Within DFT-PBE, a (001)-oriented surface of Pd4Se [No. 114] (11.3 Å thick layer) is found to have a density of electronic states g(E) within roughly 0.2 eV on either side of the Fermi level of 0.634 states/eV per atom.
A (10-10)-oriented surface of hexagonal Ni2P (10.1 Å thick layer) was studied in DFT (LDA), where its density of electronic states g(E) within roughly 0.2 eV on either side of the Fermi level equals 0.561 states/eV per atom.